## SrSbS3 (C2/m)
r2SCAN+rVV10 results
electron occupation of the 5s subshell per antimony atom: 1.9
occupied Sb 5s band center relative to the valence band maximum: -8.73 eV
electron occupation of the 5p subshell per antimony atom: 2.4
electron occupation of the 3p subshell per sulfur atom: 4.8
occupied S 3p band center relative to the valence band maximum: -3.19 eV

## TlAg$_{2}$SnCl$_{8}$ (P-1)
r2SCAN+rVV10 results
electron occupation of the 6s subshell per thallium atom: 1.6
Tl 6s-band center vs. E$_{F}$ (occupied states): -4.35 eV
electron occupation of the 6p subshell per thallium atom: 1.0
electron occupation of the 4d subshell per silver atom: 9.8
Ag 4d-band center vs. E$_{F}$ (occupied states): -2.50 eV
electron occupation of the 5s subshell per tin atom: 1.1